{"compound": "Si3N4 film on the GaN(1-100) substrate", "system": "mean line of the regular N atoms inside the amorphous Si3N4 in a stack", "method": "HSE06 ΔSCF", "remark": "one small model of the interface; includes this model's interface dipole", "N 1s binding energy shift relative to the average inside the GaN layer [eV]": -0.34}
{"compound": "alpha-quartz SiO2", "space_group": "P3221", "system": "S on O's site next to a vacancy of O, net spin 1 μB at charge -1 and 0 μB at charge -2, in a metastable form at charge -2", "method": "DD-r2SCAN", "remark": "the same atoms are lower as another defect; such barriers missed their lab check, and real ones can be far lower", "classical electron trapping barrier from configuration-coordinate potential energy curves, defect charge -1 before capture [eV]": 0.32, "Marcus electron-capture barrier, q = -1 [eV]": 0.23}
{"compound": "gas-phase ion-pair formation e⁻ + Zn(tBu) → Zn⁺ + tBu⁻ + e⁻", "method": "PBE0-D3(BJ)//ωB97X-D3(BJ)", "remark": "not checked against measurements", "thermodynamic threshold (T = 0 K) [eV]": 9.77}
{"compound": "zinc-blende InAs", "space_group": "F-43m", "system": "vacancy on As's site, charge +3, no free-carrier scattering, 1e20 defects/cm³, 300 K, relaxation-time approximation", "method": "PBEsol (partly with r2SCAN force constants) + T-matrix and Boltzmann transport", "remark": "the same calculation in r2SCAN missed its lab check on dopants that give free carriers; the defect's scattering is probably a little low; the host's gap nearly or wholly closes in this functional; a lower structure may have been missed; this charge state may not be the stable one", "ν at 50% cumulative κL [THz]": 0.70, "phonon mean-free-path threshold below which 50% of heat conduction occurs [nm]": 260}
{"compound": "gas-phase dipolar dissociation e⁻ + C2F3 → CF2⁻ + CF⁺ + e⁻", "system": "parent molecule: trifluorovinyl radical", "method": "CCSD(T)//ωB97X-D3(BJ)", "remark": "not checked against measurements", "thermodynamic threshold (T = 0 K) [eV]": 11.62}
{"compound": "orthorhombic iridium monosilicide (IrSi)", "space_group": "Pnma", "system": "free-standing [100] nanowire (d = 0.62 nm), 12-atom Ir6Si6 repeat unit", "method": "PBEsol on rescaled r2SCAN geometries", "remark": "this method missed its lab check on elements' work functions", "electron work function [eV]": 4.92}
{"compound": "elementary step CHCCHC* + * → CCHC* + CH* on Rh(111)", "method": "r2SCAN+rVV10//rev-vdW-DF2", "remark": "not checked against measurements; the slab's lower magnetic state isn't used", "ΔE_rxn (species adsorbed separately) [eV]": 0.02}
{"compound": "SiHCl3 + CH3CH(CH3)OH → SiCl3OCH(CH3)2 + H2 (gas-phase protonolysis)", "method": "CCSD(T)//ωB97X-D3(BJ)", "enthalpy change from reactants to products at 298 K [kJ mol⁻¹]": -109.6}
{"compound": "a 6-atom Cu cluster on bare TiN(100)", "system": "unreacted with the surface", "method": "DFT (PBEsol)", "remark": "the same calculation in r2SCAN+rVV10 missed its lab check; the flat form isn't level", "energy of the heaped or upright form less the flat-lying form [eV]": -0.55}
{"compound": "free pair of neutral lithium and oxygen atoms", "system": "b = 0 trajectory on the lowest electronic state found, as a function of relative translational energy", "method": "scalar-relativistic CCSD(T)", "remark": "not checked against measurements", "minimum approach distance at an energy of 1000 eV [angstrom]": 0.1555, "minimum approach distance at an energy of 3000 eV [angstrom]": 0.0748}
{"compound": "Si0.5Ge0.5(100)-(2×1), with one H on each dimer atom, then modified (H replaced by F: 0.8 per nm²)", "system": "recoil ejection of F from the surface, F bonded to 1 surface Si atom and 0.06 Å lower than the highest atom, initial velocity along the outward normal, 1.22 nm² supercell, T = 0 K", "method": "PBEsol on r2SCAN geometries", "remark": "not checked against measurements", "ΔE for removal of neutral F to infinity (all atoms frozen) [eV]": 6.19}
{"compound": "N at the Σ19 (116)[1-10] symmetric tilt grain boundary in bcc Mo", "system": "one solute atom per 0.61 nm²", "method": "DFT (PBEsol)", "remark": "only its sign in r2SCAN was checked against measurements", "Rice-Wang strengthening energy per solute atom (positive = strengthening, negative = embrittling), solute left at its as-cleaved site [eV]": -0.38}